At the transition-state theory on r2SCAN+rVV10 level, the reaction Si-CH3 + H2S → Si-SH + CH4 of one molecule with one Si-CH3 bond in hydrogenated amorphous silicon carbonitride (SiCN:H) with 39% H (modelled as Si36N22C28H54) (at one 1.87 Å bond picked as typical, with the attacked Si bonded to 1 H and 3 C, and the leaving C to 3 H and 1 Si at angles of 105°, 113° and 114° to the bond) (remark: not checked against measurements; the glass is a bond-switching model; the highest of 2 saddles; no tunnelling or back reaction) shows a log10(A/s⁻¹) at 900 °C (ZPE term included in A) of 13.7. According to transition-state theory on r2SCAN+rVV10, the reaction Si-CH3 + HBr → Si-Br + CH4 of one molecule with one Si-CH3 bond in organosilica glass (SiCOH) with Si:CH3 = 3:2 (model composition Si27C18O45H54) (single typical site: bond length 1.84 Å, Si under attack with 3 O and 1 C neighbors, departing C with 3 H and 1 Si neighbors and angles to the bond of 110°, 112° and 112°) (remark: not checked against measurements; the glass is a bond-switching model; no tunnelling or back reaction) has a log10(A/s⁻¹) at 900 °C (ZPE term included in A) of 12.0. At the transition-state theory on r2SCAN+rVV10 level, the reaction Si-O + H2 → Si-H + H-O of one molecule with one Si-O bond in borophosphosilicate glass with three B and two P to 14 Si (modelled as Si28B6P4O75) (at one 1.6 Å bond picked for a low transition state, with the attacked Si bonded to 4 O, and the leaving O to 2 Si at an angle of 149° to the bond) (remark: not checked against measurements; the glass is a bond-switching model; other bonds change too; a higher saddle may lie on the way; no tunnelling or back reaction) shows a log10(A/s⁻¹) at 900 °C (ZPE term included in A) of 11.8.